Pb2SrS3 [#164] | TASK | effective mass of electrons: 0.33 m0
LiAgS [#67] | DFT-PBEsol | effective mass of electrons: 0.41 m0